crystal  symmetry  functional  result
Li₄Pt  I4/m, tetragonal  r²SCAN  ωp 4.94 eV; root-mean-square Fermi velocity 7.40 ×10⁵ m/s; λ × ρ0 15.7 ×10⁻¹⁶ Ω m²; minimum unscreened plasma frequency 4.63 eV; largest principal plasma frequency 5.09 eV; ρλ product along the best axis 14.7 ×10⁻¹⁶ Ω m²
ZnInSb₂  I4̄2d, tetragonal  r2SCAN+rVV10  ωp 4.35 eV; root-mean-square Fermi velocity 6.40 ×10⁵ m/s; λ × ρ0 18.6 ×10⁻¹⁶ Ω m²; minimum unscreened plasma frequency 4.27 eV; largest principal plasma frequency 4.50 eV; ρλ product along the best axis 17.7 ×10⁻¹⁶ Ω m²
Ti₆Pd₅Pt  Immm, orthorhombic  r²SCAN  ωp 4.61 eV; root-mean-square Fermi velocity 3.98 ×10⁵ m/s; λ × ρ0 9.81 ×10⁻¹⁶ Ω m²; minimum unscreened plasma frequency 4.20 eV; largest principal plasma frequency 5.19 eV; ρλ product along the best axis 7.92 ×10⁻¹⁶ Ω m²
La2ScZrPt2  Ibam  r²SCAN  ωp 3.44 eV; root-mean-square Fermi velocity 3.58 ×10⁵ m/s; λ × ρ0 16.1 ×10⁻¹⁶ Ω m²; minimum unscreened plasma frequency 3.20 eV; largest principal plasma frequency 3.72 eV; ρλ product along the best axis 14.4 ×10⁻¹⁶ Ω m²
TiPd15Sn4  P4/mmm  r²SCAN  ωp 2.10 eV; root-mean-square Fermi velocity 3.52 ×10⁵ m/s; λ × ρ0 41.9 ×10⁻¹⁶ Ω m²; minimum unscreened plasma frequency 1.55 eV; largest principal plasma frequency 2.32 eV; ρλ product along the best axis 34.9 ×10⁻¹⁶ Ω m²
Mg6CuZn  I4/mmm  r²SCAN  ωp 7.50 eV; root-mean-square Fermi velocity 10.9 ×10⁵ m/s; λ × ρ0 10.0 ×10⁻¹⁶ Ω m²; minimum unscreened plasma frequency 7.49 eV; largest principal plasma frequency 7.51 eV; ρλ product along the best axis 10.0 ×10⁻¹⁶ Ω m²
Cu₃PtO₆  P1, triclinic  r2SCAN+U  ωp 0.38 eV; root-mean-square Fermi velocity 0.79 ×10⁵ m/s; λ × ρ0 288 ×10⁻¹⁶ Ω m²; minimum unscreened plasma frequency 0.33 eV; largest principal plasma frequency 0.41 eV; ρλ product along the best axis 259 ×10⁻¹⁶ Ω m²
Zr4Re2N  Fd-3m  r²SCAN  ωp 2.25 eV; root-mean-square Fermi velocity 2.27 ×10⁵ m/s; λ × ρ0 24.1 ×10⁻¹⁶ Ω m²
YSc₃P₄  Cmmm, orthorhombic  r²SCAN  ωp 2.25 eV; root-mean-square Fermi velocity 6.33 ×10⁵ m/s; λ × ρ0 63.9 ×10⁻¹⁶ Ω m²; minimum unscreened plasma frequency 2.14 eV; largest principal plasma frequency 2.44 eV; ρλ product along the best axis 55.6 ×10⁻¹⁶ Ω m²
Ca₄Zn₃Ga₅  Pm, monoclinic  r²SCAN  ωp 3.56 eV; root-mean-square Fermi velocity 5.42 ×10⁵ m/s; λ × ρ0 23.2 ×10⁻¹⁶ Ω m²; minimum unscreened plasma frequency 2.80 eV; largest principal plasma frequency 4.45 eV; ρλ product along the best axis 14.7 ×10⁻¹⁶ Ω m²
ZrTaSi₂As₂  P4mm, tetragonal  r²SCAN  ωp 3.72 eV; root-mean-square Fermi velocity 5.98 ×10⁵ m/s; λ × ρ0 23.3 ×10⁻¹⁶ Ω m²; minimum unscreened plasma frequency 2.03 eV; largest principal plasma frequency 4.32 eV; ρλ product along the best axis 17.5 ×10⁻¹⁶ Ω m²
PtCd  P4/mmm  r²SCAN  ωp 7.28 eV; root-mean-square Fermi velocity 11.5 ×10⁵ m/s; λ × ρ0 11.3 ×10⁻¹⁶ Ω m²; minimum unscreened plasma frequency 6.76 eV; largest principal plasma frequency 8.22 eV; ρλ product along the best axis 9.36 ×10⁻¹⁶ Ω m²
TiCu₅In₂  P4/mmm, tetragonal  r²SCAN  ωp 3.16 eV; root-mean-square Fermi velocity 4.23 ×10⁵ m/s; λ × ρ0 23.0 ×10⁻¹⁶ Ω m²; minimum unscreened plasma frequency 2.96 eV; largest principal plasma frequency 3.26 eV; ρλ product along the best axis 22.7 ×10⁻¹⁶ Ω m²
AlRh₂O₆  P4₂/mnm, tetragonal  r²SCAN  ωp 1.25 eV; root-mean-square Fermi velocity 1.42 ×10⁵ m/s; λ × ρ0 47.4 ×10⁻¹⁶ Ω m²; minimum unscreened plasma frequency 1.23 eV; largest principal plasma frequency 1.28 eV; ρλ product along the best axis 43.6 ×10⁻¹⁶ Ω m²
Hf₃Bi  Cmcm, orthorhombic  r²SCAN  ωp 3.18 eV; root-mean-square Fermi velocity 3.24 ×10⁵ m/s; λ × ρ0 16.8 ×10⁻¹⁶ Ω m²; minimum unscreened plasma frequency 3.01 eV; largest principal plasma frequency 3.37 eV; ρλ product along the best axis 15.1 ×10⁻¹⁶ Ω m²
MoCrNiRu  Pmmm, orthorhombic  r²SCAN  ωp 4.77 eV; root-mean-square Fermi velocity 4.28 ×10⁵ m/s; λ × ρ0 10.2 ×10⁻¹⁶ Ω m²; minimum unscreened plasma frequency 3.74 eV; largest principal plasma frequency 5.60 eV; ρλ product along the best axis 8.07 ×10⁻¹⁶ Ω m²
Y₂FeB₆  Pbam, orthorhombic  r²SCAN  ωp 1.53 eV; root-mean-square Fermi velocity 2.84 ×10⁵ m/s; λ × ρ0 64.8 ×10⁻¹⁶ Ω m²; minimum unscreened plasma frequency 1.34 eV; largest principal plasma frequency 1.66 eV; ρλ product along the best axis 53.0 ×10⁻¹⁶ Ω m²
CaRhAs  P2₁3, cubic  r²SCAN  ωp 2.44 eV; root-mean-square Fermi velocity 4.68 ×10⁵ m/s; λ × ρ0 38.9 ×10⁻¹⁶ Ω m²
HfPtSi₂  Cmcm, orthorhombic  r²SCAN  ωp 3.36 eV; root-mean-square Fermi velocity 6.70 ×10⁵ m/s; λ × ρ0 31.2 ×10⁻¹⁶ Ω m²; minimum unscreened plasma frequency 2.63 eV; largest principal plasma frequency 3.76 eV; ρλ product along the best axis 24.9 ×10⁻¹⁶ Ω m²
Ba₃Mg₂Sn₉  Immm, orthorhombic  r²SCAN  ωp 3.23 eV; root-mean-square Fermi velocity 6.04 ×10⁵ m/s; λ × ρ0 31.6 ×10⁻¹⁶ Ω m²; minimum unscreened plasma frequency 2.36 eV; largest principal plasma frequency 4.49 eV; ρλ product along the best axis 18.8 ×10⁻¹⁶ Ω m²
Y6SnSe5  C2/m  r2SCAN+rVV10  ωp 4.27 eV; root-mean-square Fermi velocity 6.60 ×10⁵ m/s; λ × ρ0 18.7 ×10⁻¹⁶ Ω m²; minimum unscreened plasma frequency 4.15 eV; largest principal plasma frequency 4.48 eV; ρλ product along the best axis 17.3 ×10⁻¹⁶ Ω m²
LaCu₂Ga₂  P4/nmm, tetragonal  r²SCAN  ωp 4.94 eV; root-mean-square Fermi velocity 5.39 ×10⁵ m/s; λ × ρ0 11.7 ×10⁻¹⁶ Ω m²; minimum unscreened plasma frequency 4.19 eV; largest principal plasma frequency 5.27 eV; ρλ product along the best axis 10.2 ×10⁻¹⁶ Ω m²
In₁₅SnO₂₄  C2, monoclinic  r²SCAN  ωp 2.34 eV; root-mean-square Fermi velocity 9.24 ×10⁵ m/s; λ × ρ0 82.9 ×10⁻¹⁶ Ω m²; minimum unscreened plasma frequency 2.34 eV; largest principal plasma frequency 2.34 eV; ρλ product along the best axis 82.7 ×10⁻¹⁶ Ω m²
La₂TiRh₄Sb₃  P4̄m2, tetragonal  r²SCAN  ωp 2.60 eV; root-mean-square Fermi velocity 2.99 ×10⁵ m/s; λ × ρ0 23.6 ×10⁻¹⁶ Ω m²; minimum unscreened plasma frequency 2.13 eV; largest principal plasma frequency 2.81 eV; ρλ product along the best axis 19.6 ×10⁻¹⁶ Ω m²